Ru3PtNi2 intermetallic (#51); PET-OMat-S (machine-learned potential); formation energy: 0.16 eV per atom
WMoGe2 (P-6m2); HSE (remark: doubtful: it includes the strain energy of another functional's geometry); formation energy: 0.09 eV per atom
Sc5SiSeS3 (#8); AM05 (remark: doubtful: it includes the strain energy of another functional's geometry); formation energy: -1.62 eV per atom
YScRuAg intermetallic (#99); r²SCAN; formation energy: -0.47 eV per atom
CdZn2HgS3Se (#1); GGA-PBEsol; formation energy: -0.55 eV per atom
Ga5SbAs2Se3 (Pmm2); LDA (remark: doubtful: it includes the strain energy of another functional's geometry); formation energy: -0.35 eV per atom
Ba4Mn3NiAs4N2 (#1); GGA-PBEsol (remark: doubtful); formation energy: -0.80 eV per atom
Zr6MoW3 intermetallic (#38); r²SCAN; formation energy: 0.19 eV per atom